First-principles data

When monoclinic BiTeSe (C2/m) is calculated with r2SCAN+rVV10, the magnetic moment is 0.00 μB per atom.
When the monoclinic MgNi8Zn10Ga2Ge3(001) surface (Cm) is calculated with RPBE (remark: on the MgNi2 side of (001), C next to Ni, O to Mg and Ni, at a higher saddle than the lowest, with the bond at 1.84 Å), the transition-state energy for splitting CO2 in RPBE is 0.69 eV.
When monoclinic Hf2Zr2TiC3N2 (C2/m) is calculated with DFT (PBEsol), the calculated band gap is 0.00 eV.
We ran r2SCAN meta-GGA on orthorhombic Mn2TaN3 (Cmc2_1) and found that its shear modulus is 45 GPa and its Young's modulus is 122 GPa.